At the r2SCAN + one-dimensional multiphonon theory with HSE06 coupling level, an aluminum–vacancy defect pair (Al_Ga–V_Ga) in InGaZnO4 (IGZO) (space group P2/m) (with its cations ordered, net spin 1 μB at charge 0 and 0 μB at charge -1) (remark: the spin is unsure; one charge is never the lowest (negative U); the carrier changes its orbital on the way; such values missed their lab check badly, and real capture can be far faster) shows a direct NMP electron capture cross section, 300 K, charge state 0 of 5e-16 cm².

At the DD-r2SCAN + one-dimensional multiphonon theory with HSE06 coupling level, carbon in an interstitial position (C_i) in monoclinic zirconia (net spin 0 μB at charge +4 and 1 μB at charge +3, in a metastable form at charge +3) (remark: one charge is never the lowest (negative U); the host also self-traps holes; the repulsion is overstated; such values missed their lab check badly, and real capture can be far faster) shows a direct MPE hole capture cross section at room temperature (initial charge +3) of 6.2e-24 cm².

At the r2SCAN + one-dimensional multiphonon theory with HSE06 coupling level, a chromium-for-titanium substitution (Cr_Ti) in anatase (titanium dioxide) (net spin 1 μB at charge +3 and 2 μB at charge +2) (remark: the same atoms are lower as another defect; the spin is unsure; a lower electronic state was found; the carrier changes its orbital on the way; from an extrapolated curve; other routes probably dominate; such values missed their lab check badly, and real capture can be far faster) shows a direct NMP electron capture cross section, 300 K, charge state +3 of 1.6e-18 cm².

According to HISS + one-dimensional multiphonon theory with HSE06 coupling, a calcium–vacancy defect pair (Ca_Ga–V_Ga) in hexagonal gallium nitride (net spin 2 μB at charge -2 and 1 μB at charge -3) (remark: one charge is never the lowest (negative U); the pair isn't bound at some charges; from an extrapolated curve; depends on where the coupling is taken; such values missed their lab check badly, and real capture can be far faster) has a direct NMP electron capture cross section, 300 K, charge state -2 of 3e-24 cm².

At the DD-r2SCAN + one-dimensional multiphonon theory with HSE06 coupling level, a nitrogen-for-oxygen substitution (N_O) in bixbyite scandium oxide (net spin 1 μB at charge +4 and 2 μB at charge +3, in a metastable form at charge +3) (remark: it has rearranged away from the named sites; one charge is never the lowest (negative U); from an extrapolated curve; other routes probably dominate; such values missed their lab check badly, and real capture can be far faster) shows a direct NMP electron capture cross section, 300 K, charge state +4 of 7.6e-20 cm².

According to r2SCAN + one-dimensional multiphonon theory with HSE06 coupling, Ge on Si's site next to interstitial H in beta-Si3N4 (space group P63/m) (net spin 1 μB at charge -2 and 0 μB at charge -3, in a metastable form at charge -2) (remark: it has rearranged away from the named sites; one charge is never the lowest (negative U); the pair isn't bound at some charges; from an extrapolated curve; other routes probably dominate; such values missed their lab check badly, and real capture can be far faster) has a direct MPE hole capture cross section at room temperature (initial charge -3) of 1e-24 cm².

According to HISS + one-dimensional multiphonon theory with HSE06 coupling, a tungsten–vacancy defect pair (W_Hf–V_O) in monoclinic hafnium oxide (space group P21/c) (on the O site with 4 Hf neighbours at a mean 2.20 Å, net spin 2 μB at charge +2 and 1 μB at charge +1, in a metastable form at charge +2) (remark: other routes probably dominate; such values missed their lab check badly, and real capture can be far faster) has a direct NMP electron capture cross section, 300 K, charge state +2 of 8.5e-21 cm².

According to HSE06 + one-dimensional multiphonon theory, interstitial N in α-Al2O3 (space group R-3c) (net spin 1 μB at charge +2 and 2 μB at charge +1) (remark: the same atoms are lower as another defect; one vibration describes it poorly; from an extrapolated curve; such values missed their lab check badly, and real capture can be far faster) has a direct NMP electron capture cross section, 300 K, charge state +2 of 1.3e-14 cm², a direct NMP electron capture cross section, 150 K, charge state +2 of 2.8e-14 cm², a direct NMP electron capture cross section, 450 K, charge state +2 of 8.5e-15 cm², an electron capture coefficient C_n at room temperature by direct multiphonon capture, initial charge state +2 of 2.5e-07 cm³/s and an E_a of the electron capture cross section around 300 K, defect initially in charge state +2 of -0.03 eV.